{"compound": "Bi2STeI2", "system": "sheet", "method": "MGGAC", "remark": "doubtful", "valence band maximum below the vacuum level [eV]": 6.68}
{"compound": "RuMoNb₃", "space_group": "#15", "system": "vanadium-for-Mo substitution, substituted fraction x = 1/6", "method": "hybrid DFT (HSE06)", "ΔE_sub [eV]": 0.13}
{"compound": "La₂Se₃(0001) surface", "space_group": "#167", "system": "t_film = 9.8 Å", "method": "hybrid DFT (HSE06)", "average nearest-neighbor distance [Å]": 2.945, "slab thickness between the outermost nuclei [Å]": 6.729, "shortest nearest-neighbor distance [Å]": 2.868}
{"compound": "ordered Sn₀.₈Ge₀.₂Te(100) surface", "space_group": "#79", "system": "t_film = 14.7 Å", "method": "HSEsol", "remark": "doubtful: the k-mesh, or the interpolation on it, may be too coarse", "valence band maximum below the vacuum level [eV]": 4.53}